PBEsol predicts that Cu2Al (space group Pnma) has a formation energy of -0.21 eV/atom. Measurements on Cu2Al (phase not stated) find a formation enthalpy of -16.5 kcal/mol (298 K).
PBEsol gives AlCoFeMnSc<sub>2</sub> (space group P2<sub>1</sub>/m, monoclinic) (1 + 1 superlattice) a formation energy of -0.33 eV/atom.
RPA@r2SCAN predicts that AuCa<sub>2</sub>O<sub>3</sub> (space group C2/m, monoclinic) has a formation energy of -2.10 eV/atom.
TM predicts that IrCr (space group Pmma, orthorhombic) (remark: doubtful: it includes the strain energy of another functional's geometry) has a formation energy of -0.18 eV/atom.
r²SCAN predicts that Ti4Ni3Pt3 (space group Amm2) (1 + 1 superlattice) has a formation energy of -0.70 eV/atom.
PBEsol gives Sr2AlInBi4 (space group P4/mmm) (1 + 1 superlattice) a formation energy of -0.40 eV/atom.
PET-OMat-S (machine-learned potential) gives IrCoW<sub>2</sub> (space group Pmma, orthorhombic) (2 + 2 superlattice) a formation energy of -0.10 eV/atom.
HSE06 predicts that rhombohedral perovskite AlBiO<sub>3</sub> has a formation energy of -2.13 eV/atom.